Simulation summary

La₂BeAs₂Te in P6̄m2 / r2SCAN / ΔE_f: -1.15 eV per atom
ZnCd₂MgS₄ in P3m1 / LDA / ΔE_f: -0.93 eV per atom
Sn₃SrBa₂O₉ in P3̄m1 / PBE / ΔE_f: -2.17 eV per atom
TiSiC2 in P3m1 / PBEsol / ΔE_f: -0.13 eV per atom